DFT results

crystal, symmetry, method, result
LaPd2Ag3, P6/mmm, r2SCAN, dNN(Ag–Ag) 2.73 Å; closest Pd–Ag contact distance 2.80 Å; closest La–Pd contact distance 3.15 Å
Ba2Ag5Au12, R-3m, r2SCAN, dNN(Ag–Ag) 2.74 Å; closest Ag–Au contact distance 2.79 Å; closest Ba–Au contact distance 3.42 Å
Yb2W2C3, C2/m, r2SCAN, closest W–C contact distance 2.02 Å; closest Yb–C contact distance 2.42 Å
Na2BeSi2O6, Fdd2, r2SCAN, closest Si–O contact distance 1.59 Å; closest Be–O contact distance 1.62 Å; closest Na–O contact distance 2.25 Å
ZrTiIr, Imma, r2SCAN, closest Ti–Ir contact distance 2.62 Å; closest Zr–Ir contact distance 2.95 Å
Zr4Nb2C3As3, C2/c, r2SCAN, closest Nb–C contact distance 2.26 Å; closest Zr–C contact distance 2.35 Å; closest Nb–As contact distance 2.71 Å
PbPtCl6, R-3m, r²SCAN+rVV10, closest Pt–Cl contact distance 2.32 Å; closest Pb–Cl contact distance 2.98 Å
KEu2Cl6, P-31m, r²SCAN+rVV10, closest Eu–Cl contact distance 2.77 Å; closest K–Cl contact distance 3.11 Å
BaTiGeO5, C2/c, r2SCAN, closest Ge–O contact distance 1.76 Å; closest Ti–O contact distance 1.88 Å; closest Ba–O contact distance 2.62 Å
CsNiAsF6, C2, r²SCAN+U, closest As–F contact distance 1.85 Å; closest Ni–F contact distance 1.94 Å; closest Cs–F contact distance 2.96 Å
ScIr2Zn, P4/mmm, r2SCAN, closest Ir–Zn contact distance 2.71 Å; closest Sc–Ir contact distance 2.71 Å
BaCo4Sn12, Im-3, r2SCAN, closest Co–Sn contact distance 2.56 Å; closest Ba–Sn contact distance 3.53 Å